First-principles data

PET-OMAD-S (machine-learned potential) predicts that C-type Lu₂Si₂O₇ (remark: without LO-TO splitting) has a top zone-centre optical mode of 1082 1/cm.

GGA-PBE gives a sheet of TaS₂ (in-plane strain: -0.8%, biaxial) (remark: without LO-TO splitting) a top zone-centre optical mode of 387 1/cm.

GGA-PBE predicts that Pb₂ZnSSe₂ (space group No. 119) (cell parameters taken from Cd₂ZnSSe₂) (remark: without LO-TO splitting) has a top zone-centre optical mode of 284 1/cm.

MACE-MPA-0 (machine-learned potential) predicts that MgHfTa₂O₈ (space group No. 3) (remark: without LO-TO splitting) has a top zone-centre optical mode of 819 1/cm.